DFT results

Compound; Case; Functional; Remark; Adsorption energy (in its physisorption well on the way in from above, negative if bound) [eV]
isolated Cl2 molecule on free-standing 1L h-BN with an 16-atom pyrene-type pore whose 10 rim atoms are each bonded to one H; inequivalent top and bottom sides of the relaxed defect, top assigned to one of them by convention; RPBE-D3(0) on r²SCAN+rVV10 geometries; "r2SCAN+rVV10 missed its lab check on the few such cases measured; the molecule can also react with the sheet"; -0.292